First-principles data

formula, system, functional, remark, surface stress along the 5.01 Å cell edge (tensile positive) [N/m], surface stress perpendicular to the 5.01 Å cell edge (tensile positive) [N/m], surface shear stress magnitude along the 5.01 Å cell vector [N/m]
unsupported 6-cation-layer (100) slab cleaved from ferroelectric o-HfO2 (Pca21), "polar axis c, with 1 NH3 taken up on each face per 25 Å² cell", r2SCAN+rVV10, not checked against measurements, -0.22, -0.72, 3.15